First-principles data

compound; space group; method; result
hexagonal BaNbO3; P63/mmc, #194; r2SCAN; "least plasma energy over polarisations 1.48 eV; ratio of the second-greatest to the greatest of the three principal plasma energies 1; share of sunlight that a flat surface absorbs 68 %; transmittance of daylight through a film 10 nm thick 90 %; plasmonic quality −ε1/ε2 at 633 nm 0.00; reflectance at 633 nm 20 %"
rhombohedral BC3NSi3; R3m, #160; PBEsol; "density 3.17 g/cm³; energy above competing phases 171 meV/atom"
rhombohedral Ag3NaS8Sc4; R3m, #160; r2SCAN; "electron-phonon coupling λ with 0.05 holes per atom in r2SCAN 0.63; logarithmic mean energy of the phonons that couple with 0.05 holes per atom in r2SCAN 5.3 meV; superconducting temperature by anisotropic theory with 0.05 holes per atom in r2SCAN 1.4 K; superconducting temperature with 0.05 holes per atom in r2SCAN 1.3 K"
KCr7O12; R-3; r2SCAN; "shear modulus 113 GPa; Young's modulus 290 GPa"